Crystal	Space group	Case	Theory	(PF/τ)_max (300 K) [×10¹⁰ W/(m K² s)]	(PF/τ)_max (600 K) [×10¹⁰ W/(m K² s)]	(PF/τ)_max (900 K) [×10¹⁰ W/(m K² s)]
Li4Ba3Sn8	C2/m	holes	HSE06 + spin-orbit coupling	5.5	12	11